DFT results

compound	space group	system	theory	result
SrTiIrGa	F-43m	-	vdW-DF3-opt1	average volume per atom 17.6 Å³ per atom
HfFr2F6	P-3m1	-	r2SCAN-L	effective mass of electrons 0.46 m_e
GaBiAg2O4	P-3m1	-	HSE06	elastic tensor component C13 83.02 GPa; elastic tensor component C33 329.4 GPa; elastic tensor component C44 11.12 GPa; Poisson's ratio (Hill) 0.402; aggregate compressional wave velocity V_P 4.239 km/s; aggregate shear-wave velocity V_S 1.713 km/s
CsNaLi4AsP	Pmm2	-	PET-MAD-S 1.6+D3(BJ) (machine-learned potential)	average volume per atom 22.3 Å³ per atom
AlB2N3	Cm	-	PBE0	theoretical energy band gap 4.76 eV
MgHg2PbTe2S2	C2	-	PBEsol	average distance d_avg from Te to the 4 nearest atoms 2.870 Å; average distance d_avg from S to the 4 nearest atoms 2.610 Å
Rh4Zr4Zn3Mg	I4mm	[001] axis strained uniaxially by -1.6%	r2SCAN	DOS within ~0.4 eV of E_F 0.586 states/eV per atom; E_strained − E_unstrained 1.793 meV atom⁻¹; stress along the uniaxial loading direction (positive for tension) -2.249 GPa
Heusler HfRu2Sn	Fm-3m	-	LDA	average volume per atom 15.8 Å³ per atom